When ordered Mg₀.₂Hg₀.₈S₀.₂Te₀.₂Se₀.₆ (space group Pm, #6) is calculated with DFT-PBEsol, the energy of mixing from MgHg4SSe4 and MgHg4STe4 in the R3m structure is 11.11 meV/atom.

When MgHg4STe2Se2 (space group Pm) is calculated with N12 (remark: doubtful: it includes the strain energy of another functional's geometry), the energy of mixing from MgHg4SSe4 and MgHg4STe4 in the R3m structure is 6.931 meV/atom.